With one-shot HSE06 on r²SCAN+rVV10 orbitals and geometries, we obtain for the 6-cation-layer unsupported (101) slab of anatase TiO₂ (space group I41/amd) (2×1, no adsorbates, 2 N_O + 1 V_O / 39 Å², dopants in cation layer 2 counted from the surface) (remark: not checked against measurements; the k-mesh can miss a band edge) an ionization energy of the surface near the dopants of 7.66 eV and an IP (far surface) of 7.74 eV. With one-shot HSE06 on r²SCAN+rVV10 orbitals and geometries, we obtain for a free-standing (010) film of 6 cation layers cut from polar orthorhombic (Pca21) ZrO2 (polar axis c, 2×1 cell, bare, doped with 2 Y for Zr and 1 O vacancy per 54 Å² cell, dopants in the second cation layer) (remark: not checked against measurements; the doped film is only metastable; the k-mesh can miss a band edge) an ionization energy of the surface near the dopants of 8.76 eV, an IP (far surface) of 8.44 eV, an EEA at the dopant-side face of 3.85 eV, a surface electron affinity on the side of the slab furthest from the dopant atoms of 3.53 eV and a calculated energy gap (counting any surface states) of 4.91 eV. Calculations on an m-Hf₀.₅Zr₀.₅O₂ (111) slab in vacuum (P21/c, 6 cation layers) (layer-ordered Hf/Zr, no adsorbates, 1 Sr on Hf sites with 1 O vacancy per 49 Å² cell, dopants in the middle layers) with r²SCAN+rVV10 (remark: not checked against measurements; the k-mesh can miss a band edge) yield an ionisation potential referenced to the higher of the two faces' vacuum levels of 7.16 eV, an ionisation potential referenced to the lower of the two faces' vacuum levels of 6.80 eV, a χ (face with higher E_vac) of 3.24 eV, an electron affinity of the surface with the lower vacuum level of 2.87 eV and a calculated energy gap (counting any surface states) of 3.92 eV. Calculations on an unsupported 5-cation-layer ZrO₂ (101) slab cleaved from the tetragonal P42/nmc phase (orientation given for a 3.6 × 3.6 × 5.2 Å bulk cell, each surface with 4 NH in place of 4 O per 45 Å²) with r²SCAN+rVV10 (remark: the same calculation in HSE06 missed its lab check; sensitive to the arrangement of H; the k-mesh can miss a band edge) yield an ionization energy (IE) from the bulk VBM to the higher of the two faces' vacuum levels of 5.99 eV and an ionization energy from the bulk VBM at the surface with the lower vacuum level of 5.93 eV.